First-principles data

* H-covered Ru(0001) (θ = 1 ML, fcc sites), Ru atom (in a molecule with no bond to the surface; bonded to 10 C) of intact adsorbed Ru(EtCp)2, 0.99 nm⁻² coverage: PBEsol ΔSCF on r²SCAN+rVV10 geometries (remark: its lab check passed, but had no case like this; a charge-transfer final state, so the main line may lie higher; less sure for a transition metal in a compound) Ru 3d5/2 core-level binding energy relative to EF (calibrated against one experimental peak) 279.83 eV, Ru 3d5/2 chemical shift referenced to the substrate's own Ru 3d5/2 line -0.17 eV
* low quartz (silica), Zr–O defect pair (Zr_Si–O_i), spin magnetic moments of 1 and 0 μB in charge states -1 and -2, respectively, metastable in charge state -2: DD-r²SCAN (remark: such values missed their lab check) vertical emission energy for recombination of a conduction band electron with the defect in charge state -1 1.91 eV, vertical optical transition energy for electron ionization at q = -2 6.94 eV, vertical transition energy for radiative hole capture, initial charge state -2 3.64 eV, vertical photoionization energy for hole emission from charge state -1 8.67 eV
* amorphous 1:1:2 indium-gallium-zinc oxide, O atom (bonded to 1 Ga and 2 Zn; 2.87 Å from the defect) at an O vacancy holding one H (charge -1; as H on metal; the missing O was bonded to 1 Ga and 2 Zn; nearest metals Zn at 1.6 Å, Ga at 1.7 Å, Zn at 2.1 Å, Zn at 3.2 Å and Ga at 3.3 Å): LAK on r²SCAN geometries (remark: such values missed their lab check; a learned potential made the glass; it may ionize in a larger cell; metals trap two of the electrons, and in HSE06 such forms are almost never as stable as charge +1) ¹⁷O quadrupolar coupling constant C_Q 3.54 MHz
* m-hafnium oxide, La–S defect pair (La_Hf–S_O), charge 0, spin 1/2, on the O site with 3 Hf at a mean 2.08 Å, about C1 symmetry, nucleus: Hf with 7 O at 2.05 to 2.26 Å and 1 S at 2.74 Å, 2.74 Å from the atom with the most spin: PBEsol on HSE06 geometries (remark: this charge is never the stable one; the isotropic part lacks core polarization) Hf-177 isotropic HFCC -8.98 MHz, dipolar ¹⁷⁷Hf hyperfine coupling constant T (A∥ = a_iso + 2T) 0.23 MHz
* gaseous Sc(OEt)3, name: triethoxoscandium: binary-encounter-Bethe (BEB) theory on G0W0 levels//ωB97X-D3(BJ) (remark: not checked against measurements) σ_max (total electron-impact ionization) 27.5 Å², peak position of the electron-impact ionization cross section 78 eV
* gaseous PdMe2(PMe3), name: dimethyl(trimethylphosphine)palladium: ωB97M-V//ωB97X-D3(BJ) (remark: not checked against measurements) vertical ionization potential 7.51 eV, adiabatic ionisation energy to the rearranged cation 5.42 eV, electron affinity E(optimized neutral) − E(optimized anion) 0.33 eV, first VDE of the corresponding monoanion 0.70 eV
* gas-phase dissociation VEt3(OH)⁻ → VEt3 + OH⁻: ωB97M-V//ωB97X-D3(BJ) (remark: not checked against measurements) energy of dissociation at 0 K 4.02 eV
* bulk diffusion of Ru in fcc Rh: DFT-r2SCAN (remark: this method missed its lab check; not relaxed in its magnetic state) E(Ru_Rh + V_Rh pair) − E(most stable Ru state there) 1.79 eV
* CH3CNCH3* → CH3N* + CH3C* on Al-terminated NiAl(100): RPBE//rev-vdW-DF2 (remark: not checked against measurements) reaction energy at infinite separation of the adsorbed species -0.13 eV
* fluorinated wurtzite ZnO(10-10) with 11.9 F per nm², F atom (in F5Mo; bonded to Mo; one of 3 alike) of reacted MoF6 (split into F5MoO (with O from the slab, on Zn) and F (on Zn)), 0.75 nm⁻² coverage: HSE06 ΔSCF on r²SCAN+rVV10 geometries (remark: its lab check passed, but had no case like this; the surface is metastable, as it has a lower form; other products may be lower; less sure, as electrons probably drifted into a level that the hole pulls down) F 1s BE (vs. E_vac of the adsorbate-free surface, one-point calibration to experiment) 692.13 eV
* cubic diamond (carbon), Sn–vacancy defect pair (Sn_C–v_C), total magnetic moment 2 μB for q = 0 and 1 μB for q = -1: HISS (remark: such values missed their lab check) Franck–Condon energy EFC in final charge state 0, from the ground-state geometry of initial charge state -1 0.04 eV, electron–phonon coupling strength (Huang–Rhys factor) in charge state 0, from the geometry of charge state -1 0.42, effective vibrational energy ħΩ of the charge 0 state along the 0/-1 configuration coordinate 105 meV, Franck–Condon energy EFC in final charge state -1, from the ground-state geometry of initial charge state 0 0.04 eV, electron–phonon coupling strength (Huang–Rhys factor) in charge state -1, from the geometry of charge state 0 0.42, effective vibrational energy ħΩ of the charge -1 state along the 0/-1 configuration coordinate 106 meV
* hydroxylated (0001) surface of α-Al2O3 at OH coverages of 5.1 nm⁻² (terminal) and 5.1 nm⁻² (bridging), band of the bend of OH bonded to three Al (mixed with the antisymmetric Al-O stretch of OH bonded to three Al; the lower in wavenumber of 2 such; 7 modes per cell), A_cell = 1.4 nm²: rev-vdW-DF2 (remark: not checked against measurements) infrared band strength per cell for out-of-plane polarisation 4.1 km/mol